formula, method, pair's relaxation volume [Å³]
−2.5%-strained SiC with one Ge atom knocked off its site, PBEsol, 11.9
Sn knocked out of GaSb at −2.5% strain, PBEsol, -19.3
+2%-strained GaAs with one Tl atom knocked off its site, PBEsol, 0.576